We ran a symmetry test for piezoelectricity on LiF (space group #225) and found that its (e31,f²/ε)_max is 0.0 GPa, its d_h is 0.0 pC/N, its highest piezoelectric charge constant in shear is 0.0 pC/N and its max. thickness-shear k² is 0.0 %.